Simulation summary

At the r2SCAN+rVV10 level, RaRe2O8 (P-3m1) shows a calculated band-gap energy of 4.42 eV. At the r2SCAN+rVV10 with HSE06 band edges level, a native Sr interstitial in SrThBr6 (Pmma, #51) (remark: further charges may be stable) shows an emission linewidth at 300 K for hole capture by the +1 charge state of 0.42 eV. At the HSE06 level, the (111) face of Hf3GeO8 (P-43m, #215) (outermost layer 3 O, subsurface O, from the bulk band edges) shows an electron affinity (EA) of 2.83 eV. At the DD-RSH-CAM level, Sr replacing Ti in anatase titanium(IV) oxide (I41/amd, #141) (remark: further charges may be stable) shows a no-phonon line energy for electron trapping by the defect in charge state -1 of 2.46 eV, a relaxation energy for electron capture in charge state -1 of 1.85 eV, a mean phonon energy of the q → q − 1 electron-capture transition with q = -1 of 53 meV, a HR factor S, lower limit (e⁻ capture, charge state -1) of 35.3 and a configuration-coordinate crossing-point barrier for electron capture by the -1 charge state of 0.05 eV. At the r²SCAN level, the (100) face of FeB-type LaCu (outermost layer La, subsurface Cu) shows a directionally averaged tensile surface stress of 1.5 N/m. At the r2SCAN with HSE06 band edges level, Co replacing Mg in magnesium germanium nitride (MgGeN2) (Cm, #8) (site 2a at 0 0 0) (remark: further charges may be stable) shows a FWHM at 300 K of the luminescence from electron capture by a centre of charge +1 of 0.45 eV. According to r2SCAN with HSE06 band edges, the Ni interstitial in rhombohedral barium metatitanate (R3m, #160) (remark: further charges may be stable) has an E_ZPL (hole capture, initial charge +1) of 2.82 eV, a Franck-Condon shift dFC for capture of a hole by a center of charge +1 of 1.29 eV, an average phonon energy for hole capture in charge state +1 of 60 meV, a lower-bound Huang-Rhys factor for capture of a hole by the defect with charge +1 of 21.6, a classical energy barrier for hole capture by multiphonon emission at charge +1 of 0.45 eV and a free-to-bound emission peak (radiative hole capture, initial q = +1) of 1.53 eV. According to r²SCAN, the (131) surface of V2NiRh3 (Cmmm) (ending in V2NiRh3 over V2NiRh3) has a directionally averaged tensile surface stress of 1.8 N/m.